Calculated properties

Q: What does r2SCAN give for YNbO4 (space group P21) (-2% biaxial strain in the (001) plane)?
A: The harmonic mean of the directional hole effective masses is 1.721 m0, the strain energy is 10.60 meV atom⁻¹ and the average in-plane stress (tensile positive) is -6.947 GPa.

Task: estimate the PBE result for Mg6CdZnO8 (space group C2/m) (+2.25% uniaxial strain along [100]).
Answer: harmonic mean of the directional hole effective masses 1.050 m0, strain energy 3.989 meV atom⁻¹ and σ_uniaxial (tensile > 0) 5.766 GPa

Q: What does PBEsol give for YLaSiGeO7 (space group No. 1) (+1.2% (010) biaxial strain) (remark: doubtful)?
A: The harmonic mean of the directional hole effective masses is 2.426 m0.

Q: What does PBE give for Be3MgS2Te2 (space group No. 160)?
A: The harmonic mean of the directional hole effective masses is 0.385 m0, the G_VRH is 33.65 GPa, the aggregate Young's modulus Y (VRH) is 85.31 GPa, the c11 is 109.3 GPa and the c12 is 39.69 GPa.

Q: What does PBEsol give for Ga3Al3As2Sb4 (space group No. 8) (-0.8% (100) biaxial strain)?
A: The harmonic mean of the directional hole effective masses is 0.146 m0, the strain energy is 1.440 meV atom⁻¹ and the average in-plane stress (tensile positive) is -0.998 GPa.

Task: estimate the PBEsol result for kotoite (Mg3B2O6) (-1.5% (010) biaxial strain).
Answer: harmonic mean of the directional hole effective masses 3.422 m0, strain energy 4.647 meV atom⁻¹ and average in-plane stress (tensile positive) -5.066 GPa

Task: estimate the LDA result for NaBiTi2O6 (space group R3) (at 4 GPa).
Answer: harmonic mean of the directional hole effective masses 1.695 m0

Q: What does GLLB-SC give for ordered In0.8Al0.2P (space group No. 44) (external pressure of 4 GPa)?
A: The harmonic mean of the directional hole effective masses is 0.254 m0.

Q: What does PBE give for ordered Na0.5Li0.5Ta0.5Nb0.5O3 (space group No. 146) (+1.5% (0001) biaxial strain, out-of-plane dimension fixed) (remark: doubtful)?
A: The harmonic mean of the directional hole effective masses is 2.771 m0.

Q: What does PBEsol give for BaPbSn2O6 (space group P4/mmm) (+3.6% shear strain between [100] and [001]) (remark: doubtful)?
A: The harmonic mean of the directional hole effective masses is 1.173 m0.

Q: What does PBEsol give for ordered Ge0.25Si0.75 (space group No. 143)?
A: The harmonic mean of the directional hole effective masses is 0.207 m0.

Task: estimate the PBE result for ZrTi3O8 (space group P-4m2) (at 16 GPa) (remark: doubtful).
Answer: harmonic mean of the directional hole effective masses 3.140 m0

Task: estimate the PBEsol result for TaVO5 (space group No. 8) (+4.5% [100] uniaxial strain, lateral dimensions fixed).
Answer: harmonic mean of the directional hole effective masses 2.421 m0, strain energy 21.51 meV atom⁻¹ and σ_uniaxial (tensile > 0) 11.65 GPa

Q: What does PBEsol+U give for ordered TiNCl0.5Br0.5 (space group No. 25) (remark: doubtful)?
A: The harmonic mean of the directional hole effective masses is 0.361 m0.

Task: estimate the RPBE+D3 result for Hg2ZnTe3 (space group No. 5) (+2% (001) biaxial strain).
Answer: harmonic mean of the directional hole effective masses 0.531 m0, strain energy 3.013 meV atom⁻¹ and average in-plane stress (tensile positive) 0.778 GPa

Q: What does LDA give for ordered Hf0.5Ti0.5O2 (space group No. 115) (external pressure of 3 GPa) (remark: doubtful)?
A: The harmonic mean of the directional hole effective masses is 1.073 m0.

Q: What does r2SCAN+D3(BJ) give for ordered In0.5Ga0.5S0.5Se0.5 (space group No. 160) (+3% [11-20] uniaxial strain, lateral dimensions fixed)?
A: The harmonic mean of the directional hole effective masses is 0.308 m0, the strain energy is 6.010 meV atom⁻¹ and the σ_uniaxial (tensile > 0) is 2.535 GPa.

Task: estimate the PBE+D3(BJ) result for ordered W0.25Mo0.75S1.75Se0.25 (space group No. 156) (+2% (0001) biaxial strain, out-of-plane dimension fixed) (remark: doubtful: the gap is so narrow that the bands may be inverted).
Answer: harmonic mean of the directional hole effective masses 0.825 m0

Q: What does PBE give for La2ScLuO6 (space group No. 156) (remark: doubtful)?
A: The harmonic mean of the directional hole effective masses is 2.314 m0.

Q: What does r2SCAN give for rock-salt SrO (space group Fm-3m)?
A: The harmonic mean of the directional hole effective masses is 0.898 m0.

Task: estimate the PBE+D3(BJ) result for SnGeSi6O16 (space group C2).
Answer: harmonic mean of the directional hole effective masses 2.948 m0

Task: estimate the rSCAN result for LaYAlScO6 (space group R3) (remark: doubtful).
Answer: harmonic mean of the directional hole effective masses 1.980 m0

Q: What does GLLB-SC give for Ruddlesden-Popper Sr2SnO4 (space group I4/mmm)?
A: The harmonic mean of the directional hole effective masses is 1.748 m0.

Q: What does vdW-DF give for ordered SnS1.5Se0.5 (space group No. 44) (remark: doubtful)?
A: The harmonic mean of the directional hole effective masses is 0.626 m0.

Q: What does PBEsol give for ordered SrHf0.5Ti0.5O3 (space group No. 38) (-2.4% (001) biaxial strain, out-of-plane dimension fixed) (remark: doubtful)?
A: The harmonic mean of the directional hole effective masses is 1.305 m0.

Task: estimate the PW91 result for ordered Cs0.5Li1.5S (space group No. 164).
Answer: harmonic mean of the directional hole effective masses 2.697 m0

Q: What does PBE give for a freestanding sheet of W3S5Se (remark: doubtful)?
A: The harmonic mean of the directional hole effective masses is 0.409 m0.

Task: estimate the optB88-vdW result for karrooite (MgTi2O5) (+2% (100) biaxial strain) (remark: doubtful).
Answer: harmonic mean of the directional hole effective masses 2.992 m0

Task: estimate the PBEsol result for SrTi2SnO6 (space group P4/mmm) (remark: doubtful).
Answer: harmonic mean of the directional hole effective masses 0.805 m0

Q: What does PBEsol+U give for ordered PbHf0.5Ti0.5O3 (space group No. 38)?
A: The harmonic mean of the directional hole effective masses is 0.519 m0.

Q: What does r2SCAN give for cubic perovskite CaHfO3 (space group Pm-3m) (remark: doubtful)?
A: The harmonic mean of the directional hole effective masses is 1.276 m0.

Q: What does PBE+D3(BJ) give for ordered Cd0.5Zn0.5Te (space group No. 156)?
A: The harmonic mean of the directional hole effective masses is 0.201 m0.